[r2SCAN with semicore states] amorphous Ga-Zn oxide (Ga:Zn = 1:2), 84 O atoms, defect-free, quenched sample 3 (remark: such values missed their lab check; a learned potential made the glass): mean size of the quadrupole coupling C_Q of ¹⁷O (over all) = 3.68 MHz, mean size of the quadrupole coupling C_Q of ¹⁷O (over the 37 bonded to 3 metals) = 4.87 MHz, mean size of the quadrupole coupling C_Q of ¹⁷O (over the 47 bonded to 4 metals) = 2.74 MHz
[r2SCAN with semicore states] amorphous multicomponent oxide with In, Ga and Zn cations in a mole ratio of 2:1:3, 90 O atoms, sample 5, generated by quenching, no defect introduced (remark: such values missed their lab check; a learned potential made the glass): mean size of the quadrupole coupling C_Q of ¹⁷O (over all) = 3.18 MHz, mean size of the quadrupole coupling C_Q of ¹⁷O (over the 31 bonded to 3 metals) = 4.57 MHz, mean size of the quadrupole coupling C_Q of ¹⁷O (over the 58 bonded to 4 metals) = 2.47 MHz
[LAK on r2SCAN geometries] amorphous multicomponent oxide with In, Ga and Zn cations in a mole ratio of 1:1:4, 84 O atoms, sample 6, generated by quenching, no defect introduced (remark: such values missed their lab check; a learned potential made the glass): mean size of the quadrupole coupling C_Q of ¹⁷O (over all) = 2.84 MHz, mean size of the quadrupole coupling C_Q of ¹⁷O (over the 25 bonded to 3 metals) = 4.12 MHz, mean size of the quadrupole coupling C_Q of ¹⁷O (over the 59 bonded to 4 metals) = 2.29 MHz
[r2SCAN with semicore states] amorphous indium gallium oxide with an atomic In:Ga ratio of 1:1, 108 O atoms, sample 8, generated by quenching, no defect introduced (remark: such values missed their lab check; a learned potential made the glass): mean size of the quadrupole coupling C_Q of ¹⁷O (over all) = 4.11 MHz, mean size of the quadrupole coupling C_Q of ¹⁷O (over the 70 bonded to 3 metals) = 4.81 MHz, mean size of the quadrupole coupling C_Q of ¹⁷O (over the 37 bonded to 4 metals) = 2.73 MHz
[HSE06 on r2SCAN geometries] amorphous indium gallium oxide with an atomic In:Ga ratio of 1:5, defect-free (remark: such values missed their lab check; a learned potential made the glass): mean size of the quadrupole coupling C_Q of ¹⁷O (mean over 8 quenched samples) = 5.10 MHz, mean size of the quadrupole coupling C_Q of ¹⁷O (lowest of 8 quenched samples) = 4.94 MHz, mean size of the quadrupole coupling C_Q of ¹⁷O (highest of 8 quenched samples) = 5.42 MHz, scatter (1σ) of the mean size of the quadrupole coupling C_Q of ¹⁷O (over 8 quenched samples) = 0.19 MHz, mean size of the quadrupole coupling C_Q of ⁷¹Ga (mean over 8 quenched samples) = 17.5 MHz, mean size of the quadrupole coupling C_Q of ⁷¹Ga (lowest of 8 quenched samples) = 16.4 MHz
[r2SCAN with semicore states] amorphous Ga-Zn oxide (Ga:Zn = 2:1), 96 O atoms, defect-free, quenched sample 6 (remark: such values missed their lab check; a learned potential made the glass): mean size of the quadrupole coupling C_Q of ¹⁷O (over all) = 4.82 MHz, mean size of the quadrupole coupling C_Q of ¹⁷O (over the 80 bonded to 3 metals) = 5.18 MHz, mean size of the quadrupole coupling C_Q of ¹⁷O (over the 14 bonded to 4 metals) = 2.80 MHz
[r2SCAN with semicore states] amorphous gallium zinc oxide with an atomic Ga:Zn ratio of 5:1, 102 O atoms, sample 6, generated by quenching, no defect introduced (remark: such values missed their lab check; a learned potential made the glass): mean size of the quadrupole coupling C_Q of ¹⁷O (over all) = 5.15 MHz, mean size of the quadrupole coupling C_Q of ¹⁷O (over the 93 bonded to 3 metals) = 5.29 MHz, mean size of the quadrupole coupling C_Q of ¹⁷O (over the 8 bonded to 4 metals) = 3.32 MHz
[LAK on r2SCAN geometries] amorphous In-Zn oxide (In:Zn = 1:1), 90 O atoms, defect-free, quenched sample 7 (remark: such values missed their lab check; a learned potential made the glass): mean size of the quadrupole coupling C_Q of ¹⁷O (over all) = 2.71 MHz, mean size of the quadrupole coupling C_Q of ¹⁷O (over the 21 bonded to 3 metals) = 4.23 MHz, mean size of the quadrupole coupling C_Q of ¹⁷O (over the 69 bonded to 4 metals) = 2.25 MHz